Simulation summary

Crystal  Space group  System  Method  Remark  Result
WMoSSe2Te  P3m1  -2% biaxial strain in the (0001) plane  rev-vdW-DF2  -  energy relative to the unstrained cell 12.17 meV/atom; mean in-plane stress, positive in tension -4.702 GPa
intermetallic Mn2Ni3  R-3m  under biaxial strain of -1.2% in the (10-10) plane  PBEsol  doubtful: the reference from which the result counts may be unsound  energy relative to the unstrained cell -1.284 meV/atom